{"compound": "IrPtSn₄", "space_group": "P4/mmm, No. 123", "system": "(101) slab, 11.1 Å thick layer", "method": "HSE06", "E_vac − EF [eV]": 4.32}
{"compound": "Sc2Cu2Sn", "space_group": "Cmmm", "method": "SevenNet-0 (machine-learned potential)", "ΔEf [eV per atom]": -0.47}
{"compound": "AuAg₂In", "space_group": "I-4m2, No. 119", "system": "(100) slab, 8.3 Å thick layer", "method": "MS1", "theoretical band-gap energy [eV]": 0.00}
{"compound": "NiTiO₃", "space_group": "R3c, No. 161", "method": "PBEsol+DMFT", "remark": "not the ground state", "largest screened d-shell local moment in the paramagnetic phase [Bohr magnetons]": 1.847, "max. instantaneous d moment [Bohr magnetons]": 1.892}
{"compound": "AlAsO₄", "space_group": "P2₁, No. 4", "method": "PBEsol", "remark": "without LO-TO splitting", "highest-frequency Γ mode without LO–TO splitting [cm^-1]": 1077}
{"compound": "ZrTi₂Pt₃Si₃", "space_group": "P3m1, No. 156", "system": "As_{Si} (site 1 of 3), 1 out of 12", "method": "PET-OMat-S (machine-learned potential)", "substitutional energy [eV]": 0.49}
{"compound": "NbMn₄P₂", "space_group": "P4₂/mnm, No. 136", "system": "(100) slab, 13.4 Å thick layer", "method": "PBEsol", "remark": "doubtful", "magnetization M [μB/atom]": 0.33}
{"compound": "BaSrSH₂", "space_group": "C2/m, No. 12", "method": "HSE06", "remark": "doubtful: it includes the strain energy of another functional's geometry", "mixing energy relative to Ba₂SH₂ and Sr₂SH₂ in the P-3m1 structure [meV/atom]": 11.76}
{"compound": "In₂Ga₄Te₃S₃", "system": "Sb_{Te} (next to 1 Ga and 2 In) in a sheet, Sb doping level: 16.7%", "method": "HSEsol", "remark": "doubtful", "cell spin magnetic moment [Bohr magnetons]": 0.000, "highest spin moment of any atom [Bohr magnetons]": 0.000}
{"compound": "HfZr₃Mo₄Si₄", "space_group": "Pm, No. 6", "method": "HSE06", "N(E) within ~0.4 eV of EF [states/eV per atom]": 0.344}
{"compound": "HfZrIr₂Sb₂", "space_group": "P-42m, No. 111", "method": "PBEsol", "C33 [GPa]": 238.9, "C44 [GPa]": 62.07, "maximum zone-centre phonon frequency ω_max of the modelled cell [cm^-1]": 233.1, "mixing energy relative to HfIrSb and ZrIrSb in the P-42m structure [meV/atom]": -5.583, "polycrystalline Poisson's ratio ν (Hill average)": 0.314, "longitudinal wave velocity of the polycrystalline aggregate [km/s]": 4.522}
{"compound": "TiIrCoSi", "space_group": "F-43m, No. 216", "system": "(110) slab, 6.3 Å thick layer", "method": "HSE06", "remark": "not the ground state; doubtful: this k-mesh is coarse for a metal", "E_vac − EF [eV]": 4.49}